Calculated properties

* *CH₂CH(CH₂)O + *O → *CH₂CH(CH)O + *OH on Mo(111): r2SCAN+rVV10//rev-vdW-DF2 (remark: the same calculation in rev-vdW-DF2 missed its lab check) activation energy E_a (reference: reactants adsorbed separately) 1.38 eV
* the reaction CH3NC(CH3)O* + O* → CH3C(O)NCH2* + OH* on Ru(0001): optB88-vdW//rev-vdW-DF2 (remark: the same calculation in rev-vdW-DF2 missed its lab check) activation energy E_a (reference: reactants adsorbed separately) 1.51 eV